Compound & System & Method & Remark & Result \\
\hline
amorphous InGaZnO$_{4}$ (a-InGaZnO$_{4}$) & O atom (bonded to 1 In, 1 Ga and 2 Zn at 1.86 to 2.38 Å), pristine structure from quench run 7 & LAK on r2SCAN geometries & such values missed their lab check; a learned potential made the glass & quadrupole coupling C_Q of ¹⁷O 3.74 MHz \\
non-crystalline In–Ga–Zn oxide with [In]:[Ga]:[Zn] = 1:4:1 & O atom (bonded to 2 Ga and 1 Zn at 1.81 to 1.92 Å), pristine structure from quench run 2 & r2SCAN meta-GGA & such values missed their lab check; a learned potential made the glass & quadrupole coupling C_Q of ¹⁷O 4.83 MHz; field-gradient asymmetry η 0.53 \\
amorphous In-Ga-O with In:Ga = 1:1 & O atom (bonded to 1 In and 2 Ga; 3.22 Å from the defect) at an O vacancy (charge +2; the missing O was bonded to 2 In and 1 Ga; nearest metals In at 2.2 Å, In at 2.4 Å, Ga at 2.8 Å, Ga at 3.1 Å and Ga at 3.4 Å) & LAK on r2SCAN geometries & such values missed their lab check; a learned potential made the glass; includes a lasting rearrangement of the glass & quadrupole coupling C_Q of ¹⁷O 4.23 MHz \\
amorphous Ga-Zn oxide (Ga:Zn = 1:1) & O atom (bonded to 2 Ga and 1 Zn at 1.87 to 1.96 Å), defect-free, quenched sample 2 & r2SCAN with semicore states & such values missed their lab check; a learned potential made the glass & quadrupole coupling C_Q of ¹⁷O 4.82 MHz \\
non-crystalline In–Ga–Zn oxide with [In]:[Ga]:[Zn] = 3:2:1 & O atom (bonded to 1 In, 1 Ga and 1 Zn; 3.79 Å from the defect) at an O vacancy (charge +2; the missing O was bonded to 2 In and 1 Zn; nearest metals In at 2.3 Å, In at 2.6 Å, Zn at 2.8 Å, Ga at 2.9 Å and Ga at 3.4 Å) & LAK on r2SCAN geometries & such values missed their lab check; a learned potential made the glass & quadrupole coupling C_Q of ¹⁷O -3.24 MHz \\
non-crystalline In–Ga–Zn oxide with [In]:[Ga]:[Zn] = 5:1:3 & O atom (bonded to 4 Zn; 3.67 Å from the defect) at interstitial H (charge -1; as a hydroxyl; nearest metals Zn at 2.4 Å, Zn at 2.5 Å, In at 2.5 Å, In at 2.9 Å and In at 3.3 Å) & HSE06 on r2SCAN geometries & such values missed their lab check; a learned potential made the glass; it may ionize in a larger cell; metals trap two of the electrons, and in HSE06 such forms are almost never as stable as charge +1; includes a lasting rearrangement of the glass & quadrupole coupling C_Q of ¹⁷O 1.89 MHz \\
amorphous Ga-Zn oxide (Ga:Zn = 1:5) & O atom (bonded to 4 Zn at 1.95 to 2.04 Å), defect-free, quenched sample 1 & LAK on r2SCAN geometries & such values missed their lab check; a learned potential made the glass & quadrupole coupling C_Q of ¹⁷O 1.80 MHz \\
amorphous In-Zn-O with In:Zn = 1:2 & O atom (bonded to 2 In and 2 Zn at 1.94 to 2.24 Å), pristine structure from quench run 1 & r2SCAN with semicore states & such values missed their lab check; a learned potential made the glass & quadrupole coupling C_Q of ¹⁷O 1.31 MHz \\
amorphous In-Zn-O with In:Zn = 1:5 & O atom (bonded to 1 In and 3 Zn; 3.00 Å from the defect) at an O vacancy holding one H (charge -1; as H on metal; the missing O was bonded to 4 Zn; nearest metals Zn at 1.8 Å, Zn at 1.9 Å, Zn at 2.4 Å, Zn at 2.6 Å and Zn at 3.2 Å) & HSE06 on r2SCAN geometries & such values missed their lab check; a learned potential made the glass; it may ionize in a larger cell; metals trap two of the electrons, and in HSE06 such forms are almost never as stable as charge +1 & quadrupole coupling C_Q of ¹⁷O -1.12 MHz \\
non-crystalline In–Ga–Zn oxide with [In]:[Ga]:[Zn] = 1:1:2 & O atom (bonded to 1 In, 1 Ga and 2 Zn at 1.90 to 2.25 Å), pristine structure from quench run 4 & HSE06 on r2SCAN geometries & such values missed their lab check; a learned potential made the glass & quadrupole coupling C_Q of ¹⁷O 3.28 MHz \\
amorphous Ga$_{2}$O$_{3}$ (a-Ga$_{2}$O$_{3}$) & O atom (bonded to 3 Ga at 1.85 to 1.93 Å), pristine structure from quench run 2 & HSE06 on r2SCAN geometries & such values missed their lab check; a learned potential made the glass & quadrupole coupling C_Q of ¹⁷O 5.28 MHz \\
non-crystalline In–Ga–Zn oxide with [In]:[Ga]:[Zn] = 1:3:6 & O atom (bonded to 3 Ga; 2.73 Å from the defect) at an O vacancy holding two H (charge 0; as two H on metals; the missing O was bonded to 1 Ga and 3 Zn; nearest metals Zn at 2.0 Å, Zn at 2.1 Å, Ga at 2.6 Å, Zn at 2.8 Å and Zn at 3.3 Å) & LAK on r2SCAN geometries & such values missed their lab check; a learned potential made the glass & quadrupole coupling C_Q of ¹⁷O 4.67 MHz \\
amorphous In-Ga-O with In:Ga = 3:1 & O atom (bonded to 2 In and 1 Ga; 3.41 Å from the defect) at interstitial H (charge -1; as H on metal; nearest metals Ga at 1.5 Å, Ga at 3.0 Å, In at 3.0 Å, Ga at 3.1 Å and Ga at 3.2 Å) & LAK on r2SCAN geometries & such values missed their lab check; a learned potential made the glass; usually not the lowest form at this charge; the sign means little, as η is near 1 & quadrupole coupling C_Q of ¹⁷O 1.13 MHz \\
non-crystalline In–Ga–Zn oxide with [In]:[Ga]:[Zn] = 3:1:1 & O atom (bonded to 4 In; 3.72 Å from the defect) at interstitial H (charge -1; as a hydroxyl; nearest metals In at 2.7 Å, In at 2.7 Å, In at 3.0 Å, In at 3.3 Å and In at 3.5 Å) & LAK on r2SCAN geometries & such values missed their lab check; a learned potential made the glass; it may ionize in a larger cell; metals trap two of the electrons, and in HSE06 such forms are almost never as stable as charge +1 & quadrupole coupling C_Q of ¹⁷O 2.73 MHz \\
amorphous In$_{2}$O$_{3}$ (a-In$_{2}$O$_{3}$) & O atom (bonded to 4 In; 2.91 Å from the defect) at an O vacancy (charge +2; the missing O was bonded to 4 In; nearest metals In at 1.9 Å, In at 2.3 Å, In at 2.6 Å, In at 2.8 Å and In at 3.0 Å) & r2SCAN meta-GGA & such values missed their lab check; a learned potential made the glass & quadrupole coupling C_Q of ¹⁷O 1.30 MHz; field-gradient asymmetry η 0.84 \\
non-crystalline In–Ga–Zn oxide with [In]:[Ga]:[Zn] = 2:2:1 & O atom (bonded to 2 In and 1 Ga at 1.82 to 2.13 Å), pristine structure from quench run 1 & HSE06 on r2SCAN geometries & such values missed their lab check; a learned potential made the glass & quadrupole coupling C_Q of ¹⁷O 5.32 MHz \\